DFT results

gas-phase NH₂⁺ formation via e⁻ + GaH(NH₂) → GaH + NH₂⁺ + 2e⁻ by B2GP-PLYP-D3(BJ)//ωB97X-D3(BJ) (remark: not checked against measurements) => 0 K thermochemical threshold energy 13.30 eV